Computed values

* MgZnGe2As4 in Pc: HISS hole effective mass (harmonic mean over directions) 0.223 m0, E_mix (ref. ZnGeAs2 and MgGeAs2, both Pna21) 8.202 meV per atom
* BaSiO3 in R-3m, -4.5% uniaxial strain along [1-100]: DFT (r2SCAN) (remark: without LO-TO splitting) highest phonon wavenumber at q = 0 (without LO–TO splitting) 822 1/cm